First-principles data

## 4H-SiC, vacancy-Cl pair (V_C–Cl_C), 4H polytype, charge +2, spin 1/2, on the quasi-cubic site of C and the quasi-cubic site of C, about C1 symmetry, nucleus: Cl with 3 Si at 2.23 to 2.29 Å, part of the defect, 3.59 Å from the atom with the most spin
DD-PBE0 on HSE06 geometries results
CQ(³⁵Cl): 21.5 MHz
N↑ − N↓ in the atom's Voronoi cell: -0.003 electrons